Task: estimate the rev-vdW-DF2//r2SCAN+rVV10 result for MoO2Cl2 adsorbed on a full inhibitor layer of methanethiol (bound by MeSH → CH3S* + ½ H2; 6.2 per nm²) on bare TiN(100) (1.78 nm² cell) (remark: not checked against measurements; it binds more strongly between the inhibitors; its electronic state is in doubt).
Answer: non-dissociative adsorption energy (negative if bound) -0.47 eV

Task: estimate the rev-vdW-DF2//r2SCAN+rVV10 result for bis(ethylcyclopentadienyl)ruthenium adsorbed on a full inhibitor layer of benzoic acid (bound by PhCOOH + OH* → C7H5O2* + H2O; 3.4 per nm²), less one molecule per cell, on amorphous SiO2 with 4.1 OH per nm² (1.45 nm² cell) (remark: not checked against measurements; one patch of a glass that a learned potential made; the slab has a lower form).
Answer: non-dissociative adsorption energy (negative if bound) -1.13 eV

Task: estimate the RPBE//r2SCAN+rVV10 result for (cyclopentadienyl)tris(dimethylamido)hafnium adsorbed on bare Cu(100) (1.01 nm² cell) (remark: not checked against measurements; crowded by its periodic images; the adsorbed molecule has a nearly broken bond).
Answer: non-dissociative adsorption energy (negative if bound) 1.66 eV

Task: estimate the r2SCAN+rVV10 result for H2 adsorbed on a full inhibitor layer of octylphosphonic acid (bound by OctPO3H2 → PC8H18O3* + ½ H2; 5.4 per nm²) on bare W(110) slab (1.48 nm² cell) (remark: this method missed its lab check on layers' densities and losses).
Answer: non-dissociative adsorption energy (negative if bound) -0.24 eV

Task: estimate the optB88-vdW//r2SCAN+rVV10 result for HfCl4 adsorbed on a full inhibitor layer of ethanol (bound by EtOH + OH* → C2H5O* + H2O; 3.4 per nm²) on amorphous MoO3 slab with a surface OH density of 4.1 per nm², modeling the native oxide on molybdenum (1.46 nm² cell) (remark: not checked against measurements; one patch of a glass that a learned potential made).
Answer: non-dissociative adsorption energy (negative if bound) -1.69 eV

Q: What does optB88-vdW//r2SCAN+rVV10 give for tricarbonyl(trimethylenemethane)ruthenium adsorbed on a full inhibitor layer of aniline (bound by aniline → C6H6N* + ½ H2; 4.0 per nm²), less one molecule per cell, on (2×2) oxygen-covered Ru(0001) surface (¼ ML in threefold hcp sites) (1.76 nm² cell) (remark: not checked against measurements)?
A: The non-dissociative adsorption energy (negative if bound) is -1.14 eV.

Task: estimate the rev-vdW-DF2//r2SCAN+rVV10 result for tetrakis(ethylmethylamido)hafnium adsorbed on a full inhibitor layer of acetic acid (bound by AcOH + OH* → C2H3O2* + H2O; 6.7 per nm²) on a-HfO2 (6.7 OH/nm²) (1.19 nm² cell) (remark: not checked against measurements; one patch of a glass that a learned potential made).
Answer: non-dissociative adsorption energy (negative if bound) -0.86 eV

Task: estimate the r2SCAN+rVV10 result for bis(cyclopentadienyl)cobalt adsorbed on a full inhibitor layer of butanethiol (bound by BuSH → C4H9S* + ½ H2; 6.1 per nm²) on bare Co(0001) slab (1.47 nm² cell) (remark: not checked against measurements).
Answer: non-dissociative adsorption energy (negative if bound) -0.35 eV